Calculated properties

Crystal & Case & Functional & Length of the new Si-Cl bond in the product [Å] \\
\hline
Si(111) with every top Si atom bearing a single F & etch step (*Si)3SiF + Cl(g) → (*Si)2SiClF + *Si• (Cl• breaking the Si-Si back bond), cell area 1.15 nm² & r2SCAN+rVV10 & 2.06 \\